Simulation summary

Q: What does CCSD(T) with measured sublimation enthalpies give for the reaction Ru(cymene)(chd)(g) + 2 CH3CH(CH3)OH(g) → Ru(s) + C6H6(g) + 2 CH3C(CH3)O(g) + 5 C2H4(g) (chd: 1,3-cyclohexadiene, cymene: p-cymene)?
A: The reaction enthalpy at 298 K is 3.53 eV.

Q: What does r2SCAN+rVV10 give for the reaction Al* + 3 F* + 2 Al(CH3)3(g) → Al vacancy + 3 AlF(CH3)2(g) at a top Al atom (originally bonded to 5 F) on 5-coordinate surface site on α-AlF<sub>3</sub>(01-12) (1.92 nm^2 surface supercell) (remark: this method missed its lab check on which materials etch)?
A: The overall reaction energy per atom removed is 5.16 eV.

Task: estimate the PBEsol on r2SCAN geometries result for an interstitial Mg in organosilicate glass (SiCOH) where methyl groups number one-third of the Si atoms (q = +1, E<sub>F</sub> = E<sub>g</sub>/2 above the VBM, average of the lowest-energy sites of all cells) (remark: not checked against measurements; the glass is a bond-switching model).
Answer: solution energy (against bulk Mg) 0.94 eV and solution energy (against a free Mg atom) -0.78 eV

Q: What does optB88-vdW//rev-vdW-DF2 give for SiCl adsorbed on the Si-terminated C54 TiSi<sub>2</sub>(111) surface (remark: the same calculation in rev-vdW-DF2 missed its lab check)?
A: The formation energy (against SiH4(g), HCl(g) and H2(g)) is -0.89 eV.

Task: estimate the HSE06 on r2SCAN geometries result for an O atom (bonded to 4 In; 3.70 Å from the defect) at an O vacancy (charge +2; the missing O was bonded to 3 In and 1 Ga; nearest metals In at 2.0 Å, In at 2.2 Å, Ga at 2.8 Å, In at 2.8 Å and In at 3.5 Å) in amorphous InGaZnO<sub>4</sub> cooled from the melt at 270 K/ps (remark: such values missed their lab check; a learned potential made the glass; the structure isn't a minimum in HSE06; includes a lasting rearrangement of the glass).
Answer: quadrupole coupling C_Q of ¹⁷O -2.57 MHz

Task: estimate the DFT-PBEsol result for antipolar orthorhombic (Pbca) ZrO2 with Ge on 6.25% of the cation sites (clamped to the polar phase's (001) plane at +2% biaxial strain, in its own lowest orientation, one quasi-random Zr30Ge2O64 cell) (remark: not checked against measurements).
Answer: shortest edge of the pseudocubic cell 4.919 Å, middle edge of the pseudocubic cell 5.133 Å and longest edge of the pseudocubic cell 5.385 Å

Task: estimate the rev-vdW-DF2 result for the activated complex for hydrogen diffusion into the (111) face of copper (H coverage 2.0 atoms/nm², between the most stable surface site and the most stable subsurface site up to 2.15 Å deep).
Answer: vibrational frequency of H in the fixed host (lower of two modes across the path) 1279 cm⁻¹ and vibrational frequency of H in the fixed host (higher of two modes across the path) 1284 cm⁻¹

Q: What does r2SCAN+rVV10 give for an O atom (bonded to H and C, and to Ir of the surface; donating an H bond to O) of intact adsorbed EtOH on Ir(111) slab with a p(2×2) array of O adatoms in threefold fcc positions (¼ monolayer) (at a coverage of 0.98/nm²)?
A: The bond length O-H is 0.97 Å, the bond length O-C is 1.46 Å, the bond length O-Ir (to the surface) is 2.21 Å, the hydrogen-bond length from H to its acceptor (donated to O) is 2.06 Å and the height above the adsorbate-free surface's top heavy atom is 1.0 Å.

Q: What does LAK ΔSCF on r2SCAN geometries give for a Hf atom (bonded to 6 O at 2.00 to 2.23 Å; 3.0 Å into the monoclinic HfO2(010) from the electrode's outer plane) in a stack of monoclinic HfO2(010) between Pt(111) electrodes (remark: atoms' shifts narrowly missed their lab check; one small model of the interface; the shift's zero is unsure by a few tenths of an eV; the frozen core made Hf's shifts 21% too large in test molecules)?
A: The core-level Hf 4f binding-energy shift (relative to the mean line 3 to 5.5 Å from the metal in the monoclinic HfO2(010)) is -0.33 eV.

Q: What does DFT-PBEsol give for 2D In<sub>2</sub>Se<sub>3</sub> (monolayer, structure type α-In<sub>2</sub>Se<sub>3</sub>) (at +1% biaxial strain, in a form that is polar, but stacked as AbBaC, on the polar form's lattice) (remark: not checked against measurements)?
A: The energy relative to the polar form is 7.52 meV per 5-atom cell.

Task: estimate the HISS result for O_i defect in amorphous In-Ga-Zn oxide, cation ratio In:Ga:Zn = 1:3:6 (at a site where it rests at charge 0 as a peroxide ion, with O bonded to Zn at 2.04 Å, In at 2.27 Å, Zn at 2.34 Å, and O bonded to Zn at 1.99 Å, Zn at 2.12 Å, Fermi level at the conduction band minimum, against ½O2) (remark: a learned potential made the glass; not checked against measurements, and a related check on crystals missed; a single hole may be bound too weakly; one site in one model).
Answer: formation energy (charge -1) -0.34 eV

Q: What does r2SCAN with HSE06 band edges + a polaron self-interaction correction give for a carbon dopant on a zirconium site (CZr) in zirconium oxide in No. 29 (remark: the carriers may be the host's own; a charge may not be stable; the host's gap may be too narrow; the carriers probably lie mostly on the host's atoms)?
A: The transition level above valence band (+3/+1) is 0.74 eV and the transition level below conduction band (+3/+1) is 4.76 eV.

Task: estimate the ωB97M-V/C-PCM//B3LYP-D4 result for H<sub>3</sub>O⁺-assisted Si–O scission of Si(NH<sub>2</sub>)(OH)<sub>2</sub>-OSiH<sub>3</sub> (SiON cluster model) by HF in water (1 M pre-complexed etchant, +3 explicit H2O, associative route) (remark: this method missed its lab check).
Answer: Gibbs energy of the reactant complex relative to the separated reactants (25 °C) -33.5 kJ/mol, Gibbs energy of the first transition state relative to the separated reactants (Si-F forms, 25 °C) -12.3 kJ/mol, Gibbs energy of the intermediate relative to the separated reactants (adduct, 25 °C) -54.2 kJ/mol, Gibbs energy of the second transition state relative to the separated reactants (Si-O breaks and H transfer, 25 °C) -24.8 kJ/mol and Gibbs energy of the product complex relative to the separated reactants (25 °C) -22.6 kJ/mol

Task: estimate the r2SCAN+rVV10 result for a substrate-free ZrO<sub>2</sub> film with a thickness of 6 cation layers, cut parallel to the (001) plane of the polar Pca21 crystal (polar axis along c, 1×2 supercell (53 Å²) with 2 OH⁻ adsorbed on the positive surface and 2 H⁺ on the negative surface, 2 Al substituting for Zr and 1 oxygen vacancy, dopants in the outermost cation layer of the positive polar surface) (remark: not checked against measurements; includes a lasting rearrangement of the host; sensitive to the arrangement of H).
Answer: change on doping in the vacuum-level step (polarization's positive face minus polarization's negative face) 0.03 eV

Task: estimate the DFT-HSE06 result for an N dangling bond (backed by two Si) near the interface of nitrided SiO2 on Si0.75Ge0.25(110) strained to Si (0.3 Å into the amorphous SiO2 from interface 2, total charge 0, reaction: N• + H2 → N-H + H) (remark: one path at one site in one model; the released atom ends up bonded, not free; the reactants have a lower arrangement; not checked against measurements).
Answer: forward barrier 0.55 eV and reaction energy (final less initial state) -1.06 eV

Q: What does ωB97M-V//ωB97X-D3(BJ) give for the breakup of the free IrH(PF<sub>3</sub>)<sub>4</sub>⁻ ion into separated IrH(PF<sub>3</sub>)<sub>3</sub> and PF<sub>3</sub>⁻ fragments (remark: not checked against measurements)?
A: The dissociation energy at 0 K is 3.01 eV.

Q: What does optB88-vdW//rev-vdW-DF2 give for the reaction MoF6* → MoF5* + F* on Mo/N-terminated β-Mo2N(001) (remark: this method puts whole depositions too far uphill)?
A: The reaction energy (each species adsorbed separately) is -2.19 eV.

Q: What does DFT-HSE06 give for interstitial B in zinc-blende ZnSe in F-43m?
A: The distance from the B atom to its nearest neighbour, Se (charge +3) is 1.96 Å, the distance from the B atom to its nearest neighbour, Zn (charge +1) is 1.93 Å, the distance from the B atom to its nearest neighbour, Se (charge 0) is 1.86 Å and the distance from the B atom to its nearest neighbour, Se (charge -1) is 1.93 Å.

Q: What does PBE0-D3(BJ)//ωB97X-D3(BJ) give for F⁻ formation from gaseous SF<sub>2</sub>Cl by electron-induced ion-pair dissociation, leaving SFCl⁺ (remark: not checked against measurements)?
A: The thermochemical threshold energy at 0 K is 8.57 eV.

Task: estimate the CCSD(T)//PBE0-D3(BJ) result for the gas-phase reaction VCl3(NHtBu) → VCl3 + NHtBu (remark: not checked against measurements; the program warned about an electronic state).
Answer: bond dissociation enthalpy at 298 K 324.3 kJ/mol

Q: What does B3LYP-D4/C-PCM with no outer waters give for the aqueous [ZrCl(OH)<sub>3</sub>(H<sub>2</sub>O)<sub>2</sub>] complex (dist. oct., spin mult. 1)?
A: The highest harmonic wavenumber is 3842 cm-1.

Q: What does harmonic transition-state theory on optB88-vdW//rev-vdW-DF2 give for C<sub>2</sub>H<sub>5</sub>* dissociation to CH<sub>3</sub>CH* + H* at the (0001) surface of cobalt (remark: the same calculation in rev-vdW-DF2 missed its lab check on barriers)?
A: The log10 of the forward rate constant in s⁻¹ (200 °C) is 9.5, the log10 of the forward rate constant in s⁻¹ (300 °C) is 10.1, the log10 of the forward rate constant in s⁻¹ (400 °C) is 10.6 and the log10 of the backward rate constant in s⁻¹ (300 °C, per site at unit coverages) is 7.7.

Q: What does DFT-HSE06 give for polar orthorhombic (Pca21) ZrO<sub>2</sub> with Ti on 12.5% of the cation sites (fully relaxed Zr<sub>28</sub>Ti<sub>4</sub>O<sub>64</sub> supercell, one special quasi-random structure) (remark: not checked against measurements)?
A: The theoretical band gap (counting any defect levels) is 4.84 eV.

Q: What does PBE0-D3(BJ)//ωB97X-D3(BJ) give for an intermediate of the gas-phase ligand exchange ZrF4 + Al(CH3)3 → Zr(CH3)F3 + Al(CH3)2F (singlet, with both the old and the new bonds) (remark: not checked against measurements)?
A: The enthalpy at 298 K relative to the separated reactants is -85.7 kJ/mol.

Q: What does LAK on r2SCAN geometries give for an O atom (neighbours Ga at 1.87 Å (which has 4 O), Ga at 1.88 Å (4 O), In at 2.15 Å (5 O); 1.97 Å from the defect) at an O vacancy (charge 0; the missing O was bonded to 3 In and 1 Ga; nearest metals In at 1.7 Å, In at 2.0 Å, Ga at 2.2 Å, In at 2.7 Å and Ga at 3.3 Å) in amorphous InGaO_x (In/Ga = 2/1) (remark: such values missed their lab check; a learned potential made the glass; includes a lasting rearrangement of the glass)?
A: The quadrupole coupling C_Q of ¹⁷O is 5.04 MHz and the field-gradient asymmetry η is 0.28.

Task: estimate the r2SCAN+rVV10 result for the etch step (*O)3Hf(OH) + HCl(g) → (*O)3HfCl + H2O(g) (HCl replacing OH; Hf in place of the reacting Si atom) on α-cristobalite SiO<sub>2</sub>(101) surface with 4.9 single silanols/nm² (supercell cross-section 1.63 nm²).
Answer: zero-point correction to the reaction energy (from the separated reactants to the separated products) 0.07 eV

Task: estimate the DFT-r2SCAN result for the 10 non-hydroxyl O atoms (those within 4 Å of the defect) at interstitial H (charge +1; as a hydroxyl; nearest metals In at 2.7 Å, Ga at 2.7 Å, In at 2.8 Å, In at 2.8 Å and Ga at 3.2 Å) in amorphous In-Ga-Zn oxide (In:Ga:Zn = 4:2:3) (remark: not checked against measurements; a learned potential made the glass; without the cell's charged background, about 0.2 eV higher per unit of positive charge).
Answer: mean initial-state O 1s binding-energy shift (relative to the same atoms without the defect) 0.06 eV

Q: What does CCSD(T)//ωB97X-D3(BJ) give for the gas-phase ion-pair formation e⁻ + InMe(O2CH) → In(O2CH)⁺ + CH3⁻ + e⁻ (remark: not checked against measurements)?
A: The thermochemical threshold energy at 0 K is 9.76 eV.

Task: estimate the DD-PBE0 on r2SCAN+rVV10 geometries result for a (001) MgO/BeO superlattice in the rock-salt structure (4 and 2 cation planes in turn, stress-free, space group Pmn21) (remark: not checked against measurements; the rock-salt cell is probably only metastable).
Answer: theoretical band gap 7.74 eV

Task: estimate the ωB97X-D3(BJ) result for gaseous SF⁻ (singlet, anion of: sulfur monofluoride).
Answer: S-F distance 1.717 Å

Q: What does r2SCAN+rVV10 give for initially clean rutile SnO<sub>2</sub>(110) with 7.0 O atoms per nm² each replaced by 2 Cl atoms (1.29 nm^2 surface supercell) (remark: a rebuilt layer, which a real surface needn't reach; sensitive to the slab's thickness)?
A: The mean Bader charge (added Cl bonded to 1 Sn) is -0.54 e and the mean Cl-Sn bond length (added Cl bonded to 1 Sn) is 2.333 Å.

Q: What does r2SCAN+rVV10 give for AlN(10-10) + 6.5 H/nm² (adsorbed on the bare surface) (0.93 nm^2 surface supercell)?
A: The mean Bader charge before the modification (surface N bonded to 1 H of the added atoms) is -2.42 e, the mean Bader charge after the modification (surface N bonded to 1 H of the added atoms) is -2.06 e, the mean length of the intact back bonds to Al before the modification (surface N bonded to 1 H of the added atoms) is 1.804 Å and the mean length of the intact back bonds to Al after the modification (surface N bonded to 1 H of the added atoms) is 1.893 Å.